Formula; Space group; System; Method; Result
orthorhombic ordered Cd0.25Mg0.75Te; Pmm2; -; HSE06; "onset of strong absorption (10 per μm) 3.639 eV; reflectance at 589 nm 17.95 %; refractive index at 589 nm 2.471; extinction coefficient at 589 nm 0.000; refractive index at 193 nm 2.054; extinction coefficient at 193 nm 1.755"
monoclinic InNbO4; P2/c; +1.5% uniaxial strain along [010], other dimensions held; evGW@r2SCAN; "onset of strong absorption (10 per μm) 5.732 eV; reflectance at 589 nm 12.57 %; refractive index at 589 nm 2.099; extinction coefficient at 589 nm 0.000; refractive index at 193 nm 3.216; extinction coefficient at 193 nm 0.898"
orthorhombic ordered In0.25Ga0.75P0.25Sb0.75; Amm2; -1.5% biaxial strain in the (100) plane; r2SCAN; "onset of strong absorption (10 per μm) 1.730 eV; reflectance at 589 nm 41.16 %; refractive index at 589 nm 4.303; refractive index at 193 nm 0.938; extinction coefficient at 193 nm 2.461"
Sc2S3; Fddd; -; mBEEF; "onset of strong absorption (10 per μm) 2.730 eV; reflectance at 589 nm 25.27 %; refractive index at 589 nm 3.022; extinction coefficient at 589 nm 0.006; refractive index at 193 nm 1.732; extinction coefficient at 193 nm 1.572"